PBEsol predicts that the band of the Si-O stretch of OH bonded to Hf and Si (one mode per cell) at the reacting site after the step O-H* + HfI4 → O-HfI3* + HI on SiO2(101) (α-cristobalite, 4.9 single silanols/nm²) (cell covering 1.6 square nanometres) (remark: not checked against measurements; the product may have lower forms; less sure, as it couples to atoms that were held; rough, from few k-points) has an infrared intensity (per cell, summed over both in-plane directions) of 390 km/mol.